Computed values

Pd3Cu3Ga2 (space group Pmmm, orthorhombic) by r²SCAN -> density of states within about 0.4 eV of the Fermi level 0.292 states/eV per atom
MgCd3S2Se2 (space group R3m, rhombohedral), neutral V_Cd defect (next to 4 Se), supercell size: 32 atoms, reference: pure elements by r²SCAN (remark: doubtful) -> formation energy 3.78 eV
LiSbS2 (space group R-3, rhombohedral), neutral V_S defect (5-fold site), supercell size: 48 atoms, reference: pure elements by r²SCAN+D4 -> formation energy 1.94 eV
InGa4P2Sb3 (space group R3m, rhombohedral), (11-20) slab, slab thickness = 4.2 Å by HSE -> calculated band gap 1.94 eV
Nb4CoAs (space group P4/mcc), (101) surface, 3.9 Å film by r²SCAN -> density of states within about 0.2 eV of the Fermi level 0.859 states/eV per atom
RuCo2Ni (space group P4/mmm, tetragonal), Au_Ru defect, 25% Au-doped by r²SCAN+rVV10 -> density of states within about 0.4 eV of the Fermi level 0.915 states/eV per atom, spin polarisation near the Fermi level -42.07 %, net spin moment of the cell 22.68 μB, largest spin moment on one atom 2.069 μB
CdSnO2 (space group P21/m, monoclinic), (110) slab, slab thickness = 8.3 Å by BEEF-vdW -> electron affinity 3.79 eV
FeGaGe (space group Fddd), (010) surface, 8.5 Å film by GGA-PBEsol -> density of states within about 0.2 eV of the Fermi level 0.678 states/eV per atom, spin polarisation near the Fermi level -33.05 %, largest spin moment on one atom 1.560 μB
FeF3 (space group I41/amd), Mg substituting for Fe, 1 in 8 by GGA-PBEsol -> substitution energy -2.96 eV
TiTaNbRh (space group F-43m), (110) surface, 4.5 Å film by GGA-PBEsol -> surface energy 2.34 J/m2
La2Rh3PtP4 (space group C222, orthorhombic), neutral Pt_Rh defect (4-fold site), 30-atom supercell by r²SCAN+SOC -> density of states within about 0.4 eV of the Fermi level 0.424 states/eV per atom
HfZrSbAs (space group P-3m1), (11-20) surface, 9.7 Å film by rev-vdW-DF2 -> calculated band gap 0.00 eV